Computed values

Compound & Case & Theory & Remark & Energy change on moving Ce from the film's middle to the site, negative if favorable [eV per Ce] \\
\hline
isolated slab with 6 metal-atom layers built from bulk ferroelectric Pca21 HfO$_2$ in the (100) orientation & c-polar, clean 1×2 slab cell, 1 Ce substituting Hf per 51 Å² cell, dopants in the top cation layer & LDA on r2SCAN+rVV10 geometries & the same calculation in r2SCAN+rVV10 missed its lab check; includes a lasting rearrangement of the host & -1.068 \\